Calculations on Al₃CuNi₂ [#74] with HSE06 hybrid DFT yield a calculated Eg of 0.00 eV.

Calculations on MgZn₂Te₃ [#157] with HSE06 hybrid DFT yield a calculated Eg of 2.24 eV.